Calculated properties

crystal, symmetry, system, theory, remark, result, experiment
RbKS, Pnma, "Ca-for-Rb substitution, on 1 of 8 sublattice sites", HISS, -, calculated largest spacing between adjacent energy levels near the Fermi level 2.670 eV; calculated HOMO-LUMO gap 0.341 eV; net μ_spin per cell 1 μB; maximum site-projected spin moment 0.110 μB, -
Cs₂ZrBr₅I, I4mm, "K-for-Cs substitution, on 1 of 8 sublattice sites", r²SCAN, -, calculated largest spacing between adjacent energy levels near the Fermi level 2.633 eV; calculated HOMO-LUMO gap 2.633 eV, -
wolframite-type InVO₄, -, -, DD-r²SCANH, -, calculated largest spacing between adjacent energy levels near the Fermi level 3.300 eV; calculated HOMO-LUMO gap 3.300 eV, -
2H-BaNiO3, P63/mmc, -, DFT-LDA, -, calculated largest spacing between adjacent energy levels near the Fermi level 1.064 eV; calculated HOMO-LUMO gap 1.064 eV, -
SnGe₄S₂Se₃, R3m, -, r²SCAN, doubtful: it relaxed to a cell whose proportions differ from the given one's by over 8%, calculated largest spacing between adjacent energy levels near the Fermi level 0.428 eV; calculated HOMO-LUMO gap 0.428 eV, -
B1 PbSe, -, "Si-for-Pb substitution, x_Si = 25%", SCAN, -, calculated largest spacing between adjacent energy levels near the Fermi level 0.262 eV; calculated HOMO-LUMO gap 0.262 eV, "undoped PbSe (cubic, Fm-3m): band gap = 0.27 eV (300 K)"
In5Ga2As7, Cm, -, HSE, -, calculated largest spacing between adjacent energy levels near the Fermi level 0.350 eV; calculated HOMO-LUMO gap 0.350 eV, -
CsH₄AlO₂F₄, C2/c, "neutral native H interstitial, simulation box of 24 atoms", DD-r²SCANH, -, calculated largest spacing between adjacent energy levels near the Fermi level 8.367 eV; calculated HOMO-LUMO gap 8.367 eV; net μ_spin per cell 1 μB; maximum site-projected spin moment 0.760 μB, -